Simulation summary

MgS2Zn in I-42d, tetragonal by DD-r2SCANH with spin-orbit coupling → DD-r2SCANH minimum direct gap minus fundamental gap 0.00 eV
NNb3P in Cmcm, orthorhombic by r²SCAN → cell volume per atom 13.8 Å³ per atom
Mg3Te4Zn in P-43m, cubic by r²SCAN → cell volume per atom 32.4 Å³ per atom
Ag2Si2Zr in I4/mmm, tetragonal by r²SCAN → net magnetic moment μ 0.00 μB per atom
Bi2CaTe4 in R-3m, rhombohedral by r2SCAN+rVV10 → E_f -0.72 eV atom⁻¹
Ca2Mn3O8 in C2/m, monoclinic, (31-1) surface by r²SCAN (remark: with the H2O split) → H2O adsorption energy (ΔE_ads) at a cationic metal or metalloid center -1.20 eV, adsorption energy difference (CO minus H2O) at a metal or metalloid cation site 0.87 eV
Sn2Nb2O7 in Cmc21, (010) surface, atoms: as cut by HSE06, as a correction to r2SCAN → ionization energy (HSE06) 5.24 eV, E_vac − EC (HSE06) 2.84 eV
LaN2OTa in Fmmm, orthorhombic by HSE06 → minimum vertical separation between the two lowest conduction bands near the CBM (HSE06, up to 5 eV) 0.16 eV
VW in Cmmm, orthorhombic, (010) surface, slab: large by the study of adsorption in BEEF-vdW (on RPBE's structures) → BEEF-vdW ensemble uncertainty in the N adsorption energy 0.28 eV, BEEF-vdW ensemble uncertainty in the O adsorption energy 0.18 eV, Bayesian error estimate (BEEF-vdW) for the difference in nitrogen and oxygen adsorption energies 0.32 eV
Al2CeCu3 in Cmmm, orthorhombic by r²SCAN → crystallographic density Dx 6.53 g/cc, decomposition energy (negative if stable) -9 meV/atom, cohesive energy 4.20 eV atom⁻¹, density of states at the Fermi level 0.63 per eV per atom
low-temperature O5V3 by HSE06 → calculated minimum direct band gap 2.03 eV, crystallographic density Dx 4.73 g/cc, decomposition energy (negative if stable) -9 meV/atom; vs expt.: optical gap = 0.62 eV (298 K), density = 4.76 g/cm³ (Magnéli phase)
La(CN2)F in Cmcm by r²SCAN → crystallographic density Dx 4.95 g/cc, decomposition energy (negative if stable) -18 meV/atom, cohesive energy 6.30 eV atom⁻¹
Mo3O36ReSc17 in P1, triclinic by r²SCAN (remark: the magnetic order is undecided) → maximum on-site magnetic moment 0.92 Bohr magnetons, saturation magnetisation μ_0M_s 0.04 T, magnetic energy difference ΔE = E_other − EFM (lowest-energy other order) -3 meV per magnetic atom
As2Sc3Se in Immm, orthorhombic by r²SCAN → E_f -1.73 eV atom⁻¹
Cd2Cl2P in P21/c, monoclinic by DD-RSH-CAM with spin-orbit coupling → calculated VBM–CBM gap 2.86 eV
MnSe6Ta2 in C2/m, monoclinic by r2SCAN+rVV10 (remark: the magnetic order is undecided) → net magnetic moment μ 0.44 μB per atom
Pt2Ag3 in R-3m by r²SCAN → crystallographic density Dx 14.63 g/cc, decomposition energy (negative if stable) 1 meV/atom, cohesive energy 4.05 eV atom⁻¹, density of states at the Fermi level 0.37 per eV per atom
Hf3Ir2Y in Pmc21, orthorhombic by r²SCAN → cell volume per atom 20.9 Å³ per atom
ZnHf6N3 in P21/m by r2SCAN+rVV10 → net magnetic moment μ 0.00 μB per atom
InNi2Tb in Pmma, orthorhombic by r²SCAN → cell volume per atom 17.6 Å³ per atom
Sc2SnO2 in I4/mmm, (105) surface by r²SCAN → surface energy γ 1.05 J m⁻²
CuNdS3Sr in Pnma, orthorhombic by DD-r2SCANH (remark: 4f levels left out) → DD-r2SCANH minimum direct gap minus fundamental gap 0.00 eV
AlO6Ta2 in P42/mnm, tetragonal by r2SCAN+rVV10 → net magnetic moment μ 0.00 μB per atom
Ba3Bi3Pt2 in Cmcm, orthorhombic by r2SCAN+rVV10 → net magnetic moment μ 0.00 μB per atom